Computed values

| Formula | Space group | System | Functional | Isotropic ¹⁴N hyperfine coupling a [MHz] | Axial ¹⁴N hyperfine coupling b (A∥ = a + 2b) [MHz] | Quadrupole coupling eQVzz/h of ¹⁴N [MHz] | Net spin on the atom (in its Voronoi cell) [electrons] |
|---|---|---|---|---|---|---|---|
| wurtzite aluminum nitride | P6_3mc, no. 186 | C(N)–V(N) pair, charge +3, spin 1/2, about Cs symmetry, nucleus: N with 4 Al at 1.88 to 1.92 Å, 3.08 Å from the atom with the most spin, mean of 2 alike | PBEsol on HSE06 geometries | 4.12 | 3.92 | 0.53 | 0.075 |